Within r2SCAN, AlAsIn2Sb2 in I-4m2 ((001)-plane biaxial strain: +3%) is found to have a lowest zone-centre optic mode frequency (negative when imaginary) of 51.23 cm-1, a directionally averaged lattice thermal conductivity κL at 300 K of 14.40 W/m·K, a κL (⊥ c, 300 K) of 16.43 W/m·K and a κl,avg (300 K, no isotope scattering) of 14.49 W/m·K. Within LDA, I2O2Pb2Zn in C2/m (lattice fixed to that of Pb2CdO2I2) is found to have a lowest zone-centre optic mode frequency (negative when imaginary) of 44.23 cm-1. double perovskite La2LiNbO6 was studied in PBEsol, where its lowest zone-centre optic mode frequency (negative when imaginary) equals 68.91 cm-1, its average high-frequency dielectric constant equals 5.028 and its isotropically averaged refractive index n(λ → ∞) equals 2.242. Within PET-OMat-S (machine-learned potential), GeLi2Te4Zn in I-4 is found to have a lowest zone-centre optic mode frequency (negative when imaginary) of 42.08 cm-1. the rubidium magnesium arsenide RbMg4As3 in P4/mmm was studied in PET-OMat-S (machine-learned potential), where its lowest zone-centre optic mode frequency (negative when imaginary) equals 35.73 cm-1, its directionally averaged lattice thermal conductivity κL at 300 K equals 1.794 W/m·K, its κL (⊥ c, 300 K) equals 2.479 W/m·K, its c-axis lattice thermal conductivity at 300 K equals 0.423 W/m·K and its κl,avg (300 K, no isotope scattering) equals 1.840 W/m·K. Within PBEsol, the cobalt hafnium niobium silicide Co4HfNbSi4 in Cmmm (uniaxial strain ∥ [100]: +2.4%, transverse dimensions constant) is found to have a lowest zone-centre optic mode frequency (negative when imaginary) of 110.5 cm-1. Within r2SCAN, the silver copper gallium oxide AgCu2GaO4 in I-42m is found to have a lowest zone-centre optic mode frequency (negative when imaginary) of 76.09 cm-1. the zirconium titanium lead antimonide Zr2Ti2PbSb in I4mm was studied in PET-OMAD-S (machine-learned potential), where its lowest zone-centre optic mode frequency (negative when imaginary) equals 73.00 cm-1. intermetallic ScMoV4 in F-43m was studied in HSE12, where its lowest zone-centre optic mode frequency (negative when imaginary) equals -257.4 cm-1. the barium selenide BaSe in P63/mmc was studied in PBEsol, where its lowest zone-centre optic mode frequency (negative when imaginary) equals 76.94 cm-1, its directionally averaged lattice thermal conductivity κL at 300 K equals 4.745 W/m·K, its κL (⊥ c, 300 K) equals 4.333 W/m·K, its c-axis lattice thermal conductivity at 300 K equals 5.567 W/m·K and its κl,avg (300 K, no isotope scattering) equals 4.838 W/m·K. Within r2SCAN, CGe4Sn3 in P3m1 is found to have a lowest zone-centre optic mode frequency (negative when imaginary) of 34.77 cm-1. the mercury hafnium chloride HgHfCl6 in R-3 was studied in r2SCAN+D3(BJ)-ATM, where its lowest zone-centre optic mode frequency (negative when imaginary) equals 42.99 cm-1, its average high-frequency dielectric constant equals 4.147, its isotropically averaged refractive index n(λ → ∞) equals 2.037 and its birefringence (ne − no) equals 0.057. Al3Si2N3O4 in I-4m2 was studied in PBEsol, where its lowest zone-centre optic mode frequency (negative when imaginary) equals -382.6 cm-1. Within SOGGA, AlB2-type B2Hf in P6/mmm (uniaxial strain ∥ [1-100]: +2%, transverse dimensions constant) is found to have a lowest zone-centre optic mode frequency (negative when imaginary) of 441.5 cm-1. Within vdW-DF2, GeMoSi in P4/mmm is found to have a lowest zone-centre optic mode frequency (negative when imaginary) of 128.8 cm-1. Pb3Cd2S5 in R-3m was studied in PET-OMAD-S (machine-learned potential), where its lowest zone-centre optic mode frequency (negative when imaginary) equals 34.49 cm-1. the beryllium oxide BeO in P42/mnm ((110)-plane biaxial strain: +4.5%) was studied in AM05, where its lowest zone-centre optic mode frequency (negative when imaginary) equals 195.4 cm-1, its average high-frequency dielectric constant equals 3.065 and its isotropically averaged refractive index n(λ → ∞) equals 1.751. In experiments on unstrained BeO (P63mc), the electronic permittivity is 2.95 (square of refractive index). In experiments on unstrained BeO (hexagonal, P63mc), the refractive index is 1.719 (293 K). Within BLYP, GeO5Sr3 in P-43m is found to have a lowest zone-centre optic mode frequency (negative when imaginary) of 104.2 cm-1, an average high-frequency dielectric constant of 3.369, an isotropically averaged refractive index n(λ → ∞) of 1.836 and a birefringence (ne − no) of 0.000. the tantalum bismuth vanadium oxide TaBiV2O10 in Amm2 was studied in PBEsol+U, where its lowest zone-centre optic mode frequency (negative when imaginary) equals -36.60 cm-1. Within HSE06, ZrFeRhGa in F-43m (+1.5% biaxial strain in the (001) plane) is found to have a lowest zone-centre optic mode frequency (negative when imaginary) of 181.8 cm-1. Within r2SCAN, RbScO2 in P63/mmc (+2% uniaxial strain along [1-100], other dimensions held) is found to have a lowest zone-centre optic mode frequency (negative when imaginary) of 68.15 cm-1, an average high-frequency dielectric constant of 3.758 and an isotropically averaged refractive index n(λ → ∞) of 1.939. Within PBEsol, CaIn2La4N2Sr in I4/mmm (uniaxial strain ∥ [110]: +3.6%, transverse dimensions constant) is found to have a lowest zone-centre optic mode frequency (negative when imaginary) of -62.22 cm-1. the lead aluminum tantalum oxide Pb2AlTaO6 in Fm-3m (under 4.5 GPa) was studied in SevenNet-0 (machine-learned potential), where its lowest zone-centre optic mode frequency (negative when imaginary) equals -33.66 cm-1. the gold copper indium oxide AuCuIn2O4 in P-6m2 (under 4 GPa) was studied in PBEsol+D3(BJ), where its lowest zone-centre optic mode frequency (negative when imaginary) equals 19.68 cm-1.